Simulation summary

[HSE12] ScNiSn (space group Pnma), (100) surface, 13.2 Å film: density of states within about 0.2 eV of the Fermi level = 0.248 states/eV per atom
[vdW-DF2] Ni₂CoW₂Si₄ (space group Imm2): density of states within about 0.4 eV of the Fermi level = 0.592 states/eV per atom
[HSE06] Al₃InSb₃As (space group P1): volume = 29.0 Å³ per atom
[WC] PbMg₂F₆ (space group P-31m), neutral Mg vacancy, 27-atom cell: theoretical widest gap near the Fermi level = 5.281 eV, theoretical gap between filled and empty levels = 0.000 eV
[PBEsol+U] AlGa₂ZnBa (space group I-4m2), neutral O interstitial, 25-atom cell: density of states within about 0.4 eV of the Fermi level = 0.355 states/eV per atom
[HSE06] Bi₂AuSb (space group R-3m), (10-10) surface, 3.7 Å film (remark: doubtful: it includes the strain energy of another functional's geometry): surface energy = 0.32 J/m²
[optB88-vdW] RuIrO4 (space group Cmmm), neutral Ru-on-Ir antisite, 24-atom cell, from the pure elements (remark: doubtful: it includes the strain energy of another functional's geometry): defect formation energy = -0.77 eV
[r2SCAN+rVV10] Be2Ge2PAs3 (space group C2): hole mass (harmonic mean over directions) = 0.204 m_e